| Formula | System | Method | Remark | Magnitude of the energy change of the defect from one domain to the other [eV] |
|---|---|---|---|---|
| La in place of Hf paired with a vacancy of O at the 180° domain wall on (100) in polar orthorhombic (Pca21) HfO2 | with the tetragonal pattern reversed and the polar layers in register, charge +1, defect at (0, 0, 0) and (-0.25, -0.25, 0.25) of the non-polar parent's cell, 3-fold O site, one defect per 51 Å² of wall | r²SCAN+rVV10 | not checked against measurements; uncorrected for its images' field, which can attract the wall | 0.000 |
| Sr substituting for Hf paired with an O vacancy at the 180° domain wall on (100) in polar orthorhombic (Pca2₁) Hf₀.₅Zr₀.₅O₂ | tetragonal pattern inverted, polar layers in registry, alternating-layer cation order along c, q = 0, defect sites (0, 0, 0) and (0.25, -0.25, 0.25) in the nonpolar reference cell, 3-coordinate O site, 1 complex per 51 Å² of DW | LDA on r²SCAN+rVV10 geometries | not checked against measurements | 0.005 |
| Si substituting for Hf paired with an O vacancy at the 180° domain wall on (100) in polar orthorhombic (Pca2₁) Hf₀.₅Zr₀.₅O₂ | tetragonal pattern inverted, polar layers in registry, alternating-layer cation order along c, q = 0, defect sites (0, 0, 0) and (0.25, -0.25, 0.25) in the nonpolar reference cell, 3-coordinate O site, 1 complex per 51 Å² of DW | HSE06 on r²SCAN+rVV10 geometries | not checked against measurements; the defect partly reverses its neighbours | 0.031 |